DFT results

crystal & symmetry & case & functional & average distance from Pt to its 11 nearest neighbors [Å] \\
\hline
Hf2Zr4Pt3Rh3 & Pmmm & 1 + 1 superlattice & DFT-r2SCAN & 2.944 \\